Calculated properties

Rb4BiPu3Se8 (space group R-3m, rhombohedral)
functional: r2SCAN+rVV10
energy above the convex hull: 0.0 meV per atom
cohesive energy: 4.02 eV atom⁻¹
mass density: 6.27 g cm⁻³
energy of formation including the spin-orbit interaction: -1.567 eV atom⁻¹

Mn4NiAuN2 (space group P-6m2, hexagonal)
functional: r2SCAN meta-GGA
average Bader volume of Mn: 9.9 Å³
average Bader volume of Ni: 14.9 Å³
average Bader volume of Au: 20.0 Å³
average Bader volume of N: 10.2 Å³

Hf6RhAs2 (space group P-62m, hexagonal)
functional: r2SCAN meta-GGA
reflectivity for light of wavelength 450 nm: 51 %
reflectivity for light of wavelength 550 nm: 52 %
reflectivity for light of wavelength 633 nm: 59 %
reflectivity for light of wavelength 650 nm: 60 %

KLi2ScCl6 (space group R3, rhombohedral)
functional: r2SCAN meta-GGA
electron effective mass m*: 24.00 mₑ